With r2SCAN, we obtain for the (1 1 0) surface of palladium germanide Pd5Ge [C2/m] (13.3-Å-thick slab) a mean nearest-neighbor separation of 2.484 angstrom, a distance between the top and bottom atomic planes of the slab of 11.56 angstrom and a minimum atomic pair distance r_min of 2.408 angstrom.

With HSE06, we obtain for the (001) surface of Cs2MoO2S2 [C2/c] (8.7 Å film) a mean nearest-neighbor separation of 2.254 angstrom, a distance between the top and bottom atomic planes of the slab of 7.760 angstrom and a minimum atomic pair distance r_min of 1.730 angstrom.

With r2SCAN, we obtain for the (010) surface of BaCo2Ga5 [Immm] (13.7 Å film) a mean nearest-neighbor separation of 2.458 angstrom, a distance between the top and bottom atomic planes of the slab of 12.57 angstrom and a minimum atomic pair distance r_min of 2.245 angstrom.

Calculations on the (0 1 0) surface of tantalum molybdenum carbide Ta2Mo2C3 [C2/m] (7.7-Å-thick slab) with r2SCAN yield a mean nearest-neighbor separation of 2.083 angstrom, a distance between the top and bottom atomic planes of the slab of 6.336 angstrom and a minimum atomic pair distance r_min of 2.013 angstrom.

With r2SCAN, we obtain for the (10-11) surface of Ba2N [R-3m] (13.4 Å film) a mean nearest-neighbor separation of 2.646 angstrom, a distance between the top and bottom atomic planes of the slab of 11.84 angstrom and a minimum atomic pair distance r_min of 2.569 angstrom.

With r2SCAN, we obtain for the (10-11) surface of Co7Pt6 intermetallic [R-3m] (8.1-Å-thick slab) a mean nearest-neighbor separation of 2.466 angstrom, a distance between the top and bottom atomic planes of the slab of 7.316 angstrom and a minimum atomic pair distance r_min of 2.306 angstrom.

With r2SCAN, we obtain for a (1 0 0)-oriented TiNb3C2N2 surface [I4/mmm] (4.4-Å-thick slab) a mean nearest-neighbor separation of 2.106 angstrom, a distance between the top and bottom atomic planes of the slab of 2.421 angstrom and a minimum atomic pair distance r_min of 2.016 angstrom.

Calculations on a (0 1 0)-oriented thallium triiodide surface [Pnma] (9.3-Å-thick slab) with HSE06 yield a mean nearest-neighbor separation of 3.038 angstrom, a distance between the top and bottom atomic planes of the slab of 7.104 angstrom and a minimum atomic pair distance r_min of 2.831 angstrom.